DFT results

Crystal; Space group; System; Method; Remark; Result
TiAl8; #139; -; DFT (PBEsol); -; "average DOS within approximately ±0.2 eV of the Fermi level 0.561 states/eV per atom; Voigt–Reuss–Hill shear modulus 20.32 GPa; Young's modulus E in the Hill approximation 56.80 GPa; elastic stiffness constant C11 111.1 GPa; elastic stiffness constant C12 91.38 GPa; elastic stiffness constant C13 70.85 GPa"
TiAl2; #194; (10-10)-oriented surface, 8.8 Å film; DFT (PBEsol); -; average DOS within approximately ±0.2 eV of the Fermi level 0.726 states/eV per atom
CsCl-type DyCd; -; -; DFT (r2SCAN); -; "average DOS within approximately ±0.2 eV of the Fermi level 4.612 states/eV per atom; average Fermi velocity 0.987 10⁵ m/s; spin polarization P close to the Fermi level -83.28 %; largest atomic spin magnetic moment 4.725 μB"
Zr2PdH2; I4/mmm; (100) surface, 4.7 Å film; DFT (r2SCAN); -; average DOS within approximately ±0.2 eV of the Fermi level 0.668 states/eV per atom
CoAu2Zn5; #139; -; HSEsol; -; average DOS within approximately ±0.2 eV of the Fermi level 0.258 states/eV per atom
NbIr5Ga4; P4/mmm; (110) surface, 8.3 Å film; r2SCAN+D3(BJ)+SOC; doubtful; average DOS within approximately ±0.2 eV of the Fermi level 0.559 states/eV per atom
Ag5F6; C2/m; (010) surface, 14.6 Å film; hybrid DFT (HSE06); -; average DOS within approximately ±0.2 eV of the Fermi level 0.333 states/eV per atom
Mg8ScPt6; #148; (10-11)-oriented surface, 12.3 Å film; rMS-RPBEl; -; average DOS within approximately ±0.2 eV of the Fermi level 0.397 states/eV per atom
In4PAs3; #166; -; hybrid DFT (HSE06); -; average DOS within approximately ±0.2 eV of the Fermi level 0.476 states/eV per atom
YRh4Ge2; #136; (001)-oriented surface, 9.6 Å film; DFT (r2SCAN); -; average DOS within approximately ±0.2 eV of the Fermi level 0.886 states/eV per atom
MoRh2; #62; (100)-oriented surface, 4.7 Å film; r2SCAN+D3(BJ); -; average DOS within approximately ±0.2 eV of the Fermi level 1.013 states/eV per atom
Mg2In7; P-31m; -; BEEF-vdW; doubtful: the k-mesh, or the interpolation on it, may be too coarse; average DOS within approximately ±0.2 eV of the Fermi level 0.296 states/eV per atom